Task: estimate the r²SCAN+U result for orthorhombic CaLaCr$_{2}$O$_{6}$ (space group Pmn2$_{1}$, orthorhombic).
Answer: shear modulus 92 GPa and Young's modulus 239 GPa

Task: estimate the an optimally tuned hybrid (PBE-based) result for monoclinic NaCaBO$_{3}$ (space group Pc, monoclinic).
Answer: calculated excess of the least direct gap over the band gap, by the optimally tuned hybrid 0.00 eV, tuned share of exact exchange at short range 39.0 % and spread of the Wannier function that it's tuned on 0.95 Å²

Task: estimate the DFT-HSE06 result for monoclinic CdZn$_{2}$O$_{3}$ (space group Cc, monoclinic).
Answer: calculated band gap 1.72 eV

Q: What does r²SCAN+rVV10 give for an orthorhombic LaAsTe(101) slab (space group Pnma, orthorhombic)?
A: The surface energy is 0.84 J/m2.

Task: estimate the DFT-r2SCAN result for a tetragonal Zr$_{4}$Ru(210) slab (space group I4/m, tetragonal).
Answer: surface energy 1.78 J/m2

Q: What does DFT-r2SCAN give for the (011) surface of Ni4Sn (space group Imma)?
A: The surface energy is 1.69 J/m2.

Q: What does DFT-HSE06 give for triclinic BaGa$_{2}$GeS$_{6}$ (space group P1, triclinic)?
A: The net magnetic moment is 0.00 μB/atom.

Task: estimate the DFT-HSE06 result for trigonal SnBi$_{4}$Po$_{7}$ (space group P-3m1, trigonal) (remark: without spin-orbit coupling).
Answer: calculated band gap 0.06 eV

Q: What does Boltzmann equation in the hybrid HSE06 give for monoclinic Hg$_{3}$SeS$_{2}$ (space group Cc, monoclinic) (remark: k-mesh untested)?
A: The ratio of the best direction's lattice thermal conductivity to the worst's at 300 K by the Boltzmann equation in HSE06 is 1.06, the lattice thermal conductivity in its worst direction at 300 K by the Boltzmann equation in HSE06 is 0.69 W/(m K), the mean lattice thermal conductivity at 300 K by the Boltzmann equation in HSE06 is 0.71 W/(m K) and the mean lattice thermal conductivity in HSE06 at 300 K in grains of 20 nm is 0.488 W/(m K).

Task: estimate the r²SCANh result for triclinic MnIn$_{2}$F$_{6}$ (space group P-1, triclinic).
Answer: calculated band gap 3.29 eV

Task: estimate the DFT-PBEsol result for hexagonal CaYIn (space group P6$_{3}$/mmc, hexagonal).
Answer: logarithmic mean energy of the phonons that couple 10.3 meV and product of λ and the phonons' mean square energy 20 meV²

Task: estimate the DFT-r2SCAN result for Mo3Zn2N (space group P4132).
Answer: free path beyond which half of the heat is carried at 300 K by the Boltzmann equation in r2SCAN 19.7 nm and share of the heat-carrying phonons' scattering that is by four-phonon collisions at 300 K by the Boltzmann equation in r2SCAN 12.5 %

Q: What does DFT-r2SCAN give for BaGd2Se4 (space group Pnma)?
A: The bulk modulus is 52 GPa.

Q: What does DFT-HSE06 give for orthorhombic K$_{2}$MgTe$_{2}$ (space group Ibam, orthorhombic)?
A: The calculated band gap is 3.26 eV.

Q: What does r²SCAN+rVV10 give for trigonal LaRhTeO$_{6}$ (space group P-31c, trigonal)?
A: The shear modulus is 53 GPa and the Young's modulus is 143 GPa.

Task: estimate the DFT-r2SCAN result for rutile NbO$_{2}$.
Answer: formation energy -2.74 eV/atom
When it is measured, the formation enthalpy is -797 kJ/mol (rutile type).